Calculated properties

compound	space group	method	result
Ca3Ag2Zn	Cmmm	DFT-r2SCAN	interband ε2 (0.5 eV) 22; interband ε2 (0.75 eV) 10; interband ε2 (1 eV) 5.1; interband ε2 (1.25 eV) 2.8; interband ε2 (1.5 eV) 2.8; interband ε2 (2 eV) 6.3
LaMg2Zn3	P6/mmm	DFT-r2SCAN	interband ε2 (3 eV) 10; interband ε2 (5 eV) 4.2
AgPtRu	No. 129	DFT-r2SCAN	interband ε2 (0.5 eV) 114; interband ε2 (0.75 eV) 93; interband ε2 (1 eV) 71; interband ε2 (1.25 eV) 51; interband ε2 (1.5 eV) 47; interband ε2 (2 eV) 33
MgGa4Al3	Pmma	DFT-r2SCAN	interband ε2 (0.5 eV) 285; interband ε2 (0.75 eV) 150; interband ε2 (1 eV) 98; interband ε2 (1.25 eV) 63; interband ε2 (1.5 eV) 41; interband ε2 (2 eV) 19